Computed values

RPBE//r²SCAN+rVV10 gives the etch step *ReCl4 + *Cl → ReCl5(g) (the Re is an adatom, and takes Cl from the terrace) on Re(0001) with its terrace covered by 1.0 Cl per nm² (1.05 nm² supercell) (remark: not checked against measurements; the open-shell product is less sure) a reaction energy to the separated products of 3.54 eV. r²SCAN+rVV10 predicts that the reaction O-H* + CoCp2 → O-Co(C5H5)* + CpH (CoCp2 = bis(cyclopentadienyl)cobalt) at a full inhibitor layer of bis(dimethylamino)dimethylsilane (bound by SiMe2(NMe2)2 + H* → SiC4H12N* + C2H7N; 0.7 per nm²) on methyl-functionalized amorphous SiO<sub>2</sub> (model of SiOCH) with 2.8 Si-CH<sub>3</sub>/nm² and 1.4 OH/nm² (surface cell area 1.45 nm²) (remark: not checked against measurements; one patch of a glass that a learned potential made; the slab may have a lower form) has a final-state energy with products adsorbed, relative to reactants at infinite separation of 0.19 eV and a reaction energy from the separated reactants to the separated products of 1.49 eV. optB88-vdW//rev-vdW-DF2 gives the reaction RuHCl(CO)3* + H* → RuCl(CO)3* + H2* on Al-terminated RuAl(100) (remark: this method puts whole depositions too far uphill) a Δ<sub>r</sub>E for separately adsorbed species of 0.40 eV. optB88-vdW//rev-vdW-DF2 gives the reaction Mo((CH3)3CNH2)((CH3)3CN)(NH2)* → Mo((CH3)3CN)(NH2)* + (CH3)3CNH2* on Mo/N-terminated β-Mo2N(001) (remark: this method puts whole depositions too far uphill; the program warned about an electronic state) a Δ<sub>r</sub>E for separately adsorbed species of -0.51 eV. rev-vdW-DF2//r²SCAN+rVV10 predicts that the reaction Hf(NO3)4 → HfN4O12* (with its ring open) at a full inhibitor layer of acetylacetone (enol) (bound by Hacac → C5H7O2* + ½ H2; 2.5 per nm²) on clean (0001) surface of ruthenium (surface cell area 1.57 nm²) (remark: not checked against measurements; the inhibitors move aside, over an unknown barrier) has a final-state energy with products adsorbed, relative to reactants at infinite separation of -3.27 eV. optB88-vdW//r²SCAN+rVV10 predicts that the reaction SiMe3(OMe) → SiMe3* + OMe* (SiMe3(OMe) = methoxytrimethylsilane) on clean (110) surface of molybdenum (surface cell area 1.12 nm²) (remark: not checked against measurements) has a reaction energy to the adsorbed products relative to the separated reactants (annealed surface) of -1.86 eV. RPBE//rev-vdW-DF2 predicts that cyclo[CH<sub>2</sub>CH<sub>2</sub>CH<sub>2</sub>CHCH]* + * → cyclo[CH<sub>2</sub>CH<sub>2</sub>CHCHCH]* + H* over Ir(111) (remark: not checked against measurements) has a Δ<sub>r</sub>E for separately adsorbed species of -0.11 eV. RPBE//r²SCAN+rVV10 gives the etch step (*Si)2GeCl2 → the surface without it + GeCl2(g) (GeCl2 leaving; once the site has reacted with 1 Cl2; Ge in place of the reacting Si atom) on silicon (100)-(2×1) with a single chlorine on each dimer atom (1.18 nm² supercell) (remark: not checked against measurements; includes the strain of a crowded layer) a reaction energy excluding product desorption of -0.43 eV. optB88-vdW//rev-vdW-DF2 gives CHCC* → CCC* + H* on Ni(111) (remark: not checked against measurements) a Δ<sub>r</sub>E for separately adsorbed species of 0.42 eV. r²SCAN+rVV10//rev-vdW-DF2 predicts that the reaction Mo(CH3NCH2)* → Mo* + CH3NCH2* on Si-terminated hexagonal MoSi2(10-11) (remark: this method puts whole depositions too far uphill) has a Δ<sub>r</sub>E for separately adsorbed species of 0.38 eV. optB88-vdW//rev-vdW-DF2 predicts that the reaction Ta(NH2)I3* → Ta(NH2)I2* + I* on N-terminated ε-TaN(10-11) (remark: this method puts whole depositions too far uphill) has a Δ<sub>r</sub>E for separately adsorbed species of -0.54 eV. r²SCAN+rVV10//rev-vdW-DF2 gives SiHF<sub>3</sub>* → SiHF<sub>2</sub>* + F* on Rh(111) (remark: not checked against measurements; the slab's lower magnetic state isn't used) a Δ<sub>r</sub>E for separately adsorbed species of 0.51 eV. r²SCAN on r²SCAN+rVV10 geometries predicts that the reaction Si-H + NH3 → Si-NH2 + H2 of one molecule with one Si-H bond in hydrogenated amorphous silicon nitride (SiN:H) with 20% H (modelled as Si44N62H26) (lowest found in a search over such bonds) (remark: the same calculation in r2SCAN+rVV10 missed its lab check on reaction energies; the glass is a bond-switching model) has an E<sub>products</sub> − E<sub>reactants</sub> (free molecule and empty glass as reactants, byproduct removed to the gas phase) of -0.75 eV. rev-vdW-DF2 on r²SCAN+rVV10 geometries gives the reaction Si-O + HBr → Si-Br + H-O of one molecule with one Si-O bond in organosilicate glass (SiCOH) with 25% of its bridges as Si-CH<sub>2</sub>-Si (Si<sub>32</sub>C<sub>16</sub>O<sub>48</sub>H<sub>32</sub> model) (attack at the Si of one SiO3C1 unit, 1.63 Å bond picked for low saddle-point energy, leaving O shared by 2 Si with a bridging angle of 130°) (remark: the same calculation in r2SCAN+rVV10 missed its lab check on reaction energies; the glass is a bond-switching model; the attacked bond doesn't fully break) a reaction energy ΔE referenced to the isolated molecule and the bare glass, negative if favorable of 0.48 eV. r²SCAN+rVV10 gives the reaction C (second layer) + Ge (top layer) → C (top layer) + Ge (second layer) (direct exchange between the top two layers; the two bonded atoms swap places directly, with no adatom or vacancy to help) on chlorine-terminated Ge(001)-2×1 surface (2.56 nm² supercell) (remark: not checked against measurements) a reaction energy, E(products) − E(reactants) of 0.61 eV. HSE06-D3(BJ)//r²SCAN+rVV10 gives the reaction [C5H7O2]* + Ru(PhEt)(Et-chd) → [C5H7O2]Ru(PhEt)* + Et-chd (Ru(PhEt)(Et-chd) = (1-ethyl-1,4-cyclohexadiene)(ethylbenzene)ruthenium) at a full inhibitor layer of acetylacetone (enol) (bound by Hacac + NH2* → C5H7O2* + NH3; 3.4 per nm²), less one molecule per cell, on amorphous Si<sub>3</sub>N<sub>4</sub> film surface with NH<sub>2</sub> and NH site densities of 4.3 and 4.3 nm⁻², respectively (surface cell area 1.16 nm²) (remark: not checked against measurements; its edge-sharing tetrahedra may be unusually reactive; one patch of a glass that a learned potential made; the slab has a lower form) a reaction energy from the separated reactants to the separated products of 2.29 eV.